Simulation summary

AlSb (space group R-3m) by LDA → near-Fermi-level density of states (DOS, window half-width ≈ 0.2 eV) 0.522 states/eV per atom, ⟨v_F⟩ 13.34 10⁵ m/s